Calculated properties

SrPtGa2 in Cmcm was studied in r2SCAN meta-GGA, where its abs. cross section per particle volume (small sphere in water, 400–700 nm) equals 24 μm²/μm³ and its abs. cross section per particle volume (small sphere in water, 700–1350 nm) equals 6.3 μm²/μm³. Within r2SCAN+rVV10, Y4NiTe3 in Cmmm is found to have a ⟨q_Bader⟩(Y) of 1.65 e, a ⟨q_Bader⟩(Ni) of -2.22 e and a ⟨q_Bader⟩(Te) of -1.46 e. Within r2SCAN meta-GGA, LaNiPtSn2 in P21/m is found to have a density of states at the Fermi energy including spin-orbit interaction of 0.53 per eV per atom. Within r2SCAN meta-GGA, BaLaZrN3 in P21/m is found to have a r2SCAN gap without SOC of 1.17 eV. FeTe6O13 in P-1 was studied in r2SCAN+U shifted to the HSE06 gap, where its long-wavelength index of refraction equals 2.23, its optical permittivity ε_opt equals 4.97, its refractive index at 589 nm equals 2.33, its long-wavelength birefringence equals 0.085, its Δn(589 nm) equals 0.113 and its energy at which direct absorption first reaches 1 per micrometre equals 2.60 eV. LaNiIrSnP in P4/nmm was studied in r2SCAN meta-GGA, where its abs. cross section per particle volume (small sphere in water, 400–700 nm) equals 14 μm²/μm³ and its abs. cross section per particle volume (small sphere in water, 700–1350 nm) equals 5.4 μm²/μm³. Within r2SCAN+rVV10, LiRuCl2F4 in P-421m is found to have an electron effective mass m_n* (density of states) of 7.5 m_0, an effective conduction band density of states (300 K) of 5.2e+20 cm⁻³, an energy offset of the next same-spin conduction band of 0.03 eV, a m_h of 16 m_0, a hole DOS effective mass of 9.6 m_0 and an effective density of states in the valence band at room temperature of 7.5e+20 cm⁻³. Within r2SCAN meta-GGA, Pt2TiAl in C2/m is found to have a Ti spin moment magnitude (with SOC) of 0.46 μ_B. Within r2SCAN+rVV10, InSe2 in C2/m is found to have a hole DOS effective mass of 1.4 m_0, an effective density of states in the valence band at room temperature of 4.3e+19 cm⁻³ and a VB1–VB2 splitting of 0.85 eV. Within r2SCAN meta-GGA, Sc6MgRh5 in Immm is found to have an imaginary part of the dielectric constant due to interband transitions at 0.5 eV of 84, an imaginary part of the dielectric constant due to interband transitions at 0.75 eV of 95, an imaginary part of the dielectric constant due to interband transitions at 1 eV of 43, an imaginary part of the dielectric constant due to interband transitions at 1.25 eV of 22, an imaginary part of the dielectric constant due to interband transitions at 1.5 eV of 15 and an imaginary part of the dielectric constant due to interband transitions at 2 eV of 9.8. RbInO in C2/m was studied in r2SCAN+rVV10, where its electron effective mass m_n* (density of states) equals 0.70 m_0, its effective conduction band density of states (300 K) equals 1.5e+19 cm⁻³, its energy offset of the second conduction band from the first equals 1.35 eV, its m_h equals 0.93 m_0, its hole DOS effective mass equals 1.8 m_0 and its effective density of states in the valence band at room temperature equals 6.2e+19 cm⁻³. potassium gold(III) chloride in P21/c was studied in r2SCAN+rVV10, where its elastic modulus c11 equals 21.4 GPa, its elastic modulus c12 equals 13.6 GPa, its elastic modulus c13 equals 9.4 GPa, its elastic modulus c22 equals 26.1 GPa, its elastic modulus c23 equals 9.0 GPa and its elastic modulus c33 equals 34.2 GPa. Within r2SCAN meta-GGA, Ag2ZrTi2S6 in P-31m is found to have a magnetic moment of 0.00 μB per atom. LaNiRu2Ga4 in R-3m was studied in r2SCAN meta-GGA (remark: metallic, and in good metals electrons carry most of the heat), where its B/G ratio equals 2.24, its P-wave velocity V_P equals 4.85 km s⁻¹, its v_t equals 2.56 km s⁻¹, its mean acoustic wave velocity equals 2.87 km s⁻¹, its θ_Debye equals 332 K and its κ_L,min equals 0.84 W/m-K. BaPtZn3 in Cmcm was studied in r2SCAN meta-GGA, where its abs. cross section per particle volume (small sphere in water, 400–700 nm) equals 29 μm²/μm³ and its abs. cross section per particle volume (small sphere in water, 700–1350 nm) equals 5.5 μm²/μm³. SrAgSn3 in Cmcm was studied in r2SCAN meta-GGA, where its DOS at the Fermi level equals 0.30 per eV per atom.